Simulation summary

Compound  Space group  Case  Theory  Seebeck coefficient calculated with AMSET at 600 K and a hole concentration of 10¹⁹ cm⁻³ [uV/K]  Peak thermoelectric power factor (PF) for holes calculated with AMSET at 600 K [μW/(cm K²)]  Maximum p-type power factor along the best axis at 600 K from AMSET [μW/(cm K²)]  Thermoelectric power factor (PF) anisotropy ratio, best/worst axis, with hole doping optimized for the best axis (AMSET, T = 600 K)  Peak p-type ZT at 600 K with an assumed lattice thermal conductivity
NaPb4LaSe6  I41/amd  temperature: 600, bands: hse06, carriers: holes, doping: 19  AMSET without the carriers' screening of phonons (r2SCAN's bands fitted to HSE06's, with spin-orbit coupling)  340  11.5  17.1  87.0  0.50
NaMg3NbAs4  P-43m  temperature: 600, bands: hse06, carriers: holes, doping: 19  AMSET without the carriers' screening of phonons (r2SCAN's bands fitted to HSE06's, with spin-orbit coupling)  491  10.7  10.7  1.0  0.51
Sn2P2Se6  R-3  temperature: 600, bands: hse06, carriers: holes, doping: 19  AMSET without the carriers' screening of phonons (r2SCAN's bands fitted to HSE06's, with spin-orbit coupling)  482  11.9  17.2  12.4  0.57
In4S3  Pnnm, #58  temperature: 600, bands: hse06, carriers: holes, doping: 19  AMSET without the carriers' screening of phonons (r2SCAN's bands fitted to HSE06's, with spin-orbit coupling)  308  4.9  8.1  3.2  0.25